LDA run on WPd₂Ag (P4/mmm, No. 123) finished: computed band-gap energy = 0.0 eV
r2SCAN+D3(BJ) run on AsBi4P (Cm) finished: atomic volume = 31 Å³/atom
r2SCAN+rVV10 run on LaIr₃Ni₂ (P6/mmm, No. 191) finished: atomic volume = 16 Å³/atom
MS-PBEl run on Sn₃Ge₈Si (P3m1, No. 156) (remark: doubtful: it includes the strain energy of another functional's geometry) finished: formation enthalpy = 0.1 eV/atom
vdW-DF3-opt2 run on Ba₃SeTe₂ (Immm, No. 71) finished: directional harmonic mean hole mass ⟨1/m_h*⟩⁻¹ = 0.410 m_e
rVV10 run on Ga2Te4S (C2/m) (remark: doubtful: the cell and its end members may not have kept one structure) finished: Ga₂Te₅–Ga₂S₅ mixing energy (C2/m endmembers as reference) = 99.23 meV atom⁻¹
r2SCAN+D3(BJ) run on BaRhO6I (P312) (remark: doubtful) finished: m_e* = 1.24 m_e
r2SCAN+SOC run on SrPbCu2As2 (P-3m1), on the lattice of SrBaCu2As2 finished: DOS within ~0.2 eV of E_F = 0.231 states/eV per atom
HSE run on Cu2AlSi (Fm-3m) finished: minimum optical phonon frequency ω_min at the Γ point (imaginary modes negative) = 75.73 1/cm
HSE run on CoPdGe₄ (R3̄m, No. 166), -3% biaxial strain in the (0001) plane finished: DOS within ~0.2 eV of E_F = 0.240 states/eV per atom, ⟨σ_∥⟩ (tension positive) = -6.785 GPa
HSE run on Cd₄Mg₃Se₂Te₅ (R3m, No. 160) finished: m_e* = 0.16 m_e
GGA-PBEsol run on KCd2InSe4 (I-42m) finished: computed lowest direct bandgap = 0.723 eV
r2SCAN+D3(BJ) run on BiGa₃Se₆ (Pm, No. 6) (remark: without LO-TO splitting) finished: top zone-centre optical mode = 299 1/cm
MS-B86bl run on Hg₂AgInSe₄ (I4̄2m, No. 121) finished: atomic volume = 29 Å³/atom
MACE-MPA-0 (machine-learned potential) run on Ta3NbC2Se4 (Cm) (remark: doubtful: it includes the strain energy of another functional's geometry) finished: formation enthalpy = -0.8 eV/atom
PET-OMAD-S (machine-learned potential) run on L21 ZrPd₂In finished: formation enthalpy = -0.7 eV/atom
HSE run on MgYNi₂Ga₂ (P3̄m1, No. 164) finished: atomic volume = 17 Å³/atom
GGA-PBEsol run on A-type Y₂O₃ (P3̄m1, No. 164), +2.4% biaxial strain in the (0001) plane, other dimensions held finished: minimum optical phonon frequency ω_min at the Γ point (imaginary modes negative) = 132.8 1/cm, one-third of the trace of the high-frequency dielectric tensor = 4.500, directionally averaged long-wavelength refractive index = 2.121, birefringence Δn (n_e − n_o) = -0.028 [observed: unstrained Y2O3 (Ia-3): electronic permittivity = 3.64, refractive index = 1.92 (average index)]
r²SCAN run on Tl4As3Bi (P-43m) finished: atomic volume = 33 Å³/atom
PET-OMat-S (machine-learned potential) run on LiHfIrSn (F4̄3m, No. 216) finished: formation enthalpy = -0.7 eV/atom
LDA run on Ag3NbSe2Te2 (Cmm2) finished: computed lowest direct bandgap = 1.483 eV
GGA-PBEsol run on Cs₂SrMnBr₆ (Fm3̄m, No. 225) finished: largest atomic spin magnetic moment = 4.458 μ_B, Poisson's ratio (Voigt–Reuss–Hill average) = 0.309, longitudinal sound speed in the polycrystalline material = 3.025 km/s, transverse elastic wave velocity in the polycrystal = 1.590 km/s, Debye temperature from elastic constants = 162.1 K
r²SCAN run on Zr₂TiAg₃Zn₃In₃ (Cmm2, No. 35) finished: formation enthalpy = -0.2 eV/atom
MACE-MPA-0 (machine-learned potential) run on Pt₃Au₂Cu (P3̄m1, No. 164) (remark: without LO-TO splitting) finished: top zone-centre optical mode = 220 1/cm
HSE run on CuTaGe (I4/mmm) finished: DOS within ~0.2 eV of E_F = 0.207 states/eV per atom
MN15 run on Hf₂SnS₂Se₄ (P3m1, No. 156) finished: computed lowest direct bandgap = 3.432 eV
revTPSS run on SnSi₇ (P3m1, No. 156), +2.4% biaxial strain in the (0001) plane finished: DOS within ~0.2 eV of E_F = 0.077 states/eV per atom
MS-PBEl run on MgHfSe₃ (R3̄, No. 148) finished: atomic volume = 24 Å³/atom
MACE-MPA-0 (machine-learned potential) run on Ti2AlN (P63/mmc), +1% uniaxial strain along [1-100] finished: atomic volume = 13 Å³/atom
HSEsol run on CsCl-type RuAl, +1.5% shear strain between [001] and [110] (remark: without LO-TO splitting) finished: top zone-centre optical mode = 337 1/cm
r²SCAN run on Mg2CdNd (Fm-3m) finished: magnetic moment per atom = 0.9 μ_B/atom
GGA-PBEsol run on Ba₂CaSrNb₂O₉ (P3̄m1, No. 164) (remark: doubtful) finished: directional harmonic mean hole mass ⟨1/m_h*⟩⁻¹ = 1.813 m_e